Compound  Space group  Functional  ⟨V_Bader⟩(Ag) [Å³]  ⟨V_Bader⟩(Br) [Å³]
Ag3Br5  P-1  r²SCAN+rVV10  21.6  29.8